DFT results

monoclinic HfO2 (space group P21/c), Nb on Hf's site next to a vacancy of O, charge -1, spin 1, on the O site with 4 Hf at a mean 2.20 Å, about C1 symmetry, nucleus: O with 2 Hf at 2.00 to 2.07 Å and 1 Nb at 2.14 Å, 2.14 Å from the atom with the most spin by HSE -> Np↑ − Np↓ in the atom's PAW sphere 0.015 electrons
α-Al2O3 (space group R-3c), Hf on Al's site next to a vacancy of O, charge -1, spin 1, about C1 symmetry, nucleus: O with 4 Al at 1.85 to 2.08 Å, 3.24 Å from the atom with the most spin by HSE (remark: the ground state is unsure) -> Np↑ − Np↓ in the atom's PAW sphere 0.026 electrons